First-principles data

a-InGaZnO (In:Ga:Zn = 4:1:1), In atom (neighbours O at 2.12, 2.16, 2.19, 2.20 and 2.21 Å; H at 1.80 Å; nearest metal In at 2.96 Å; 1.8 Å from the defect) at an O vacancy holding two H (charge 0; as two H on metals; the missing O was bonded to 4 In; nearest metals In at 2.1 Å, In at 2.2 Å, In at 2.3 Å, In at 2.4 Å and Ga at 3.2 Å) by LAK on r²SCAN geometries (remark: such values missed their lab check, which had only other elements; a learned potential made the glass) -> indium-115 quadrupolar coupling C_Q -179 MHz, ηQ 0.30
gaseous AsMe2(NHtBu), name: (tert-butylamino)dimethylarsine by ωB97M-V//ωB97X-D3(BJ) -> N 2p contribution to the orbital from which the electron is removed in vertical ionisation 68 %, C 2p contribution to the orbital from which the electron is removed in vertical ionisation 16 %, As 4p contribution to the orbital from which the electron is removed in vertical ionisation 6 %, RMS radius of the orbital vacated by vertical ionization 1.7 Å
Hf (P63/mmc), Rh migration by the vacancy mechanism, on Hf's site, paired with a vacancy of Hf by RPBE on r²SCAN geometries (remark: not checked against measurements) -> barrier to migration parallel to the (001) plane 0.69 eV, upper-bound activation energy for migration in three dimensions 0.73 eV, highest transition-state energy among the impurity hops, referenced to the ground-state impurity–vacancy complex 0.69 eV, impurity–vacancy binding energy (positive if attractive) 0.13 eV
bare cubic TaN(100), distorted, Sn atom (bonded to 4 N, and to N of the surface) of intact adsorbed Sn(NMe2)4, coverage 0.65 per nm² by RPBE ΔSCF on r²SCAN+rVV10 geometries (remark: its lab check passed, but had no case like this; the thin slab distorts; the surface is metastable, as it has a lower form; the slab is probably too thin, so it may be 0.4 eV off; its calibration, in a metal, may not carry over; at best metastable, as a reacted form is lower) -> Sn 3d5/2 BE (vs. EF, one-point calibration to experiment) 486.54 eV